First-principles data

Ti7HfRb32O32 in P1, No. 1 | r2SCANh | formation energy -2.22 eV/atom